First-principles data

Sc4CoCu3 (P4/mmm) was studied in r2SCAN, where its lowest q = 0 optical phonon frequency ν_opt (minus sign if imaginary) equals 79.74 1/cm.

CdOsF6 (R-3) was studied in SevenNet-0 (machine-learned potential), where its lowest q = 0 optical phonon frequency ν_opt (minus sign if imaginary) equals 89.74 1/cm.

Mg2AgBr5 (Cmcm) was studied in PBEsol, where its lowest q = 0 optical phonon frequency ν_opt (minus sign if imaginary) equals -41.94 1/cm, its average ε_∞ equals 3.934 and its zero-frequency electronic refractive index (directional average) equals 1.984.

Within PET-OMat-S (machine-learned potential), HfWO4 (P-421m) (remark: doubtful: it relaxed to a cell whose proportions differ from the given one's by over 8%) is found to have a lowest q = 0 optical phonon frequency ν_opt (minus sign if imaginary) of -170.8 1/cm.